We ran WC on sodium manganese trifluoride (No. 221) and found that its magnetic moment is 0.0 μ_B/atom.
We ran r2SCAN on Fe5Ti3 (No. 229) (remark: doubtful) and found that its magnetic moment is 0.7 μ_B/atom.
We ran LDA on Mn3PtN (R-3m) (+3% biaxial strain in the (10-10) plane, other dimensions held) and found that its magnetic moment is 0.0 μ_B/atom.
When Co2GeZn (No. 225) is calculated with PBEsol, the magnetic moment is 0.0 μ_B/atom.
When TiVO4 (Pmn21) is calculated with LDA, the magnetic moment is 0.2 μ_B/atom.
When Au2CoCu (No. 12) (biaxially strained by -1% in the (100) plane) is calculated with revPBE, the magnetic moment is 0.4 μ_B/atom.
When BiCr2O6Y (No. 146) ((0001) plane strained biaxially by +3.6%, remaining dimensions unchanged) is calculated with PBE, the magnetic moment is 0.6 μ_B/atom.
When wolframite-type nickel tungstate (magnetic ordering: ferromagnetic) is calculated with PBE+U, the magnetic moment is 0.3 μ_B/atom.
When Co10Fe3Pt (No. 156) is calculated with PBE, the magnetic moment is 1.7 μ_B/atom.
We ran PBE on AlCoPtTi (No. 47) (biaxially strained by -0.8% in the (001) plane) and found that its magnetic moment is 0.2 μ_B/atom.
We ran PBEsol on ilmenite-type manganese metastannate (No. 148) (at a pressure of 12 GPa) and found that its magnetic moment is 0.0 μ_B/atom.
When MnW (No. 65) is calculated with PBE, the magnetic moment is 0.7 μ_B/atom.
When NdB6 (Pm-3m) (at 2.5 GPa) is calculated with SCAN, the magnetic moment is 0.5 μ_B/atom.
We ran PBE on Fe4HfTa (No. 164) and found that its magnetic moment is 0.9 μ_B/atom.
When Fe3O7Sb (No. 160) is calculated with PBEsol, the magnetic moment is 1.3 μ_B/atom.
When As3NiO9 (No. 9) is calculated with r2SCAN, the magnetic moment is 0.1 μ_B/atom.